Calculated properties

## IrCo4Fe (P4/mmm)
DFT-r2SCAN results
real permittivity ε′ at 633 nm: -5.6
dielectric loss factor ε″ at 633 nm wavelength: 16

## Pb3Sr2 (P4/mbm)
DFT-r2SCAN results
real permittivity ε′ at 633 nm: -3.7
dielectric loss factor ε″ at 633 nm wavelength: 17

## SnAg2YCl8 (P2/m)
r2SCAN+rVV10 results
real permittivity ε′ at 633 nm: 3.0
dielectric loss factor ε″ at 633 nm wavelength: 0.44

## Lu4AsS3 (I4/mmm)
DFT-r2SCAN results
real permittivity ε′ at 633 nm: -4.0
dielectric loss factor ε″ at 633 nm wavelength: 1.7

## Ni2SmB2 (C2/c)
DFT-r2SCAN results
real permittivity ε′ at 633 nm: 1.3
dielectric loss factor ε″ at 633 nm wavelength: 16

## Ca2NiPdZn (Imm2)
DFT-r2SCAN results
real permittivity ε′ at 633 nm: -5.6
dielectric loss factor ε″ at 633 nm wavelength: 12

## Ru2CuZn (P4mm)
DFT-r2SCAN results
real permittivity ε′ at 633 nm: 2.8
dielectric loss factor ε″ at 633 nm wavelength: 39

## GaZn2Cu6 (C2/m)
DFT-r2SCAN results
real permittivity ε′ at 633 nm: -14
dielectric loss factor ε″ at 633 nm wavelength: 7.2